At the DFT-HSE06 level, a zinc-on-copper antisite in kesterite-type Cu2ZnSnS4 (crystallographic site 2c, frac. coords. [0, 0.5, 0.25]) shows an ε(0/+1) − Ev of 1.29 eV and an Ec − ε(0/+1) of 0.02 eV.